DFT results

α-phase Ga2O3 (space group R-3c) with 2.08% of the O atoms replaced by H (1.3×10²¹ cm⁻³), periodic array of neutral dopants, at the undoped r2SCAN lattice, no spin-orbit coupling by DFT-r2SCAN (remark: not checked against measurements; the mass is rough, as the band is strongly mixed) -> v_doped/v_undoped (band velocity at the Fermi surface, supercell folding corrected) 0.67
ordered GeSe0.25S0.75 (No. 2), Te-on-Se substitution, an ordered alloy, with the pure elements as reservoirs by r²SCAN+rVV10 with HSE06 band edges (remark: not checked against measurements) -> ΔHf (EF = E_VBM + Eg/2) 0.66 eV, favoured charge state with the Fermi energy at the middle of the band gap 0.00 e
β-Si3N4(10-10) functionalized with NH2 at 4.5/nm² and NH at 4.5/nm², band of the Si-N stretch of NH2 bonded to Si (3 modes per cell), 1.3 nm² cell by rev-vdW-DF2 (remark: such values missed their lab check in r2SCAN+rVV10) -> intensity-weighted band centre (harmonic) 841 cm⁻¹
amorphous phase of MgAl2O4, one H2O molecule by PBE0-D3(BJ) on r²SCAN+rVV10 geometries (remark: not checked against measurements; a learned potential made the glass; for the intact gas, which may also react with the glass; may be too low, as a cell with no path isn't counted; in some cells the gas reacts beyond the saddle) -> median percolation barrier for permeation through 2 glass cells, each measured from the free gas 2.10 eV, migration barrier from the lowest-energy site to the highest saddle point on the most favorable path through the glass, median across 2 simulation cells 2.46 eV
ferroelectric o-phase (Pca21) Hf0.5Zr0.5O2 (001) layer between two grounded Ti-terminated TiN (111) contacts, 8 cation planes thick, ordered alloy, rock-salt TiN strained to fit the film, single domain, polarization counted from cubic fluorite, with Al in place of all the outermost cations and 1/2 O removed for each outermost cation at its top interface, polarized away from the top interface by HSE06 band edges on the r²SCAN+rVV10 line-up (remark: this method missed its lab check; the film became distorted at an interface) -> φBn at the interface where P points from the electrode into the film 1.94 eV, Φn (P pointing toward the interface) 0.80 eV, Schottky barrier for holes ΦBp (P away from the contact) 3.80 eV, hole barrier height for polarization directed toward the interface 4.95 eV
symmetrically dimerized bare diamond(100)(2×1) surface, Mo atom (bonded to 2 O and 2 Cl, and to 2 C of the surface) of intact adsorbed MoO2Cl2, coverage 0.99 per nm² by r²SCAN+rVV10 (remark: partly dissociated, with a bond stretched by over 18%) -> height along the surface normal, measured from the adsorbate-free slab's topmost heavy atom 2.0 Å
zircon-type ZrSiO4, N-on-O substitution complexed with a N-on-O substitution, charge -1, spin 1/2, about C1 symmetry, nucleus: Zr with 7 O at 2.13 to 2.30 Å and 1 N at 2.16 Å, 2.16 Å from the atom with the most spin by DD-PBE0 on HSE06 geometries (remark: this charge is never the stable one) -> Voronoi atomic spin population ρ 0.001 electrons
HfZrO4 (Pc), La on Hf's site next to Mg on Hf's site, polar orthorhombic phase, Hf and Zr in alternate (001) planes, charge 0, spin 1/2, about C1 symmetry, nucleus: O with 2 Hf at 2.08 to 2.14 Å, 1 O at 2.15 Å and 1 Zr at 2.22 Å, 2.15 Å from the atom with the most spin by r²SCAN on HSE06 geometries (remark: a lower, rearranged state exists) -> ¹⁷O nuclear quadrupole coupling e²Qq/h -4.96 MHz, Voronoi atomic spin population ρ 0.365 electrons